Simulation summary

According to r²SCAN, a freestanding (100) thin film (t = 1.75 nm) of cobalt monosilicide (P2$_{1}$3, no. 198) (32-atomic-layer slab, both sides Co/Si-terminated and cleaved 0.87 Å above the next Co/Si plane, top side covered by an ordered F overlayer (5.2 atoms nm⁻²), at 300 K, current parallel to the more conductive in-plane <100> axis, atomic-sphere projection) (remark: magnetic here, unlike the bulk, perhaps spuriously; functionals differ widely on its moments) has a relative contribution of atomic layer 30 from the top (silicon) to the ballistic conductance of 1.4 %, a relative contribution of atomic layer 31 from the top (silicon) to the ballistic conductance of 1.4 % and a relative contribution of atomic layer 32 from the top (cobalt) to the ballistic conductance of 6.5 %.